amorphous HfO2 with 6.7 OH per nm², reaction O-H* + Hf(NO3)4 → O-Hf(NO3)3* + HNO3 at a full inhibitor layer of butanethiol (bound by BuSH + OH* → C4H9S* + H2O; 3.3 per nm²), less one molecule per cell,, 1.19 nm² cell, gas at 10 Pa
functional: transition-state theory on ωB97M-V//r2SCAN+rVV10
remark: not checked against measurements; a higher saddle may lie on the way; an unconfirmed saddle; one patch of a glass that a learned potential made; with estimated vibrations
log10 of the net rate per site in s⁻¹ at 150 °C, ignoring competing reactions: 2.7
log10 of the net rate per site in s⁻¹ at 250 °C, ignoring competing reactions: 4.0
log10 of the net rate per site in s⁻¹ at 350 °C, ignoring competing reactions: 4.0